Simulation summary

Within DFT (PBE), TiSiO4 in F-43m is found to have a formation energy per atom of -2.9 eV/atom. Within DFT (PBE), delta-TaN is found to have a DOS near EF (about ±0.2 eV) of 0.408 states/eV per atom and an average vF of 9.700 10⁵ m/s.